Calculated properties

crystal & system & theory & TS C···H distance (bond cleavage) [Å] & magnitude of the imaginary frequency at the transition state in the rigid-slab approximation [1/cm] & transition-state net Bader charge of the adsorbate [e] & ZPE correction to the forward barrier [eV] \\
\hline
reaction Ir(C2H4)2(acac)* → Ir(CH3C(O)CC(CH3)O)(C2H4)2* + H* on Ir(211) precovered with 7.7 O per nm² & 1.82 nm² cell, acac: acetylacetonate & rev-vdW-DF2 & 1.56 & 832 & 0.59 & -0.18 \\